## MgBi (P-6m2), (11-20) face, 9.1 Å thick layer
LDA results
density of states within about 0.2 eV of the Fermi energy: 0.333 states/eV per atom

## HgTe, (110)-oriented film, ≈12 Å thick, Te → Se substitution at the outermost Te sites
HSE06@PBE results
calculated smallest valence-to-conduction band gap at the same k-point: 0.717 eV